GeO6PbTe [P312] by SevenNet-0 (machine-learned potential) => K0 95 GPa
Zn4SSe3 [Cm], (010) surface, 5.9 Å film by HSE06 hybrid DFT => average distance from each atom to its closest neighbor 2.359 Å, slab thickness d between the centres of the outermost atoms 4.316 Å, smallest interatomic separation 2.271 Å